Computed values

HISS run on interstitial H near the interface of SiO2 on 4H-SiC(1-100), 1.8 Å into the amorphous SiO2 from interface 2, bonded to 1 O at charge +1, bonded to 1 C at charge -1 (remark: one site in one model; the H stays a proton, with its electrons on the stack's own atoms; not converged with the cell's size; its depth differs with its charge; the same calculation in HSE06 missed its lab check) finished: transition level above valence band of 4H-SiC (0/-1) = 1.41 eV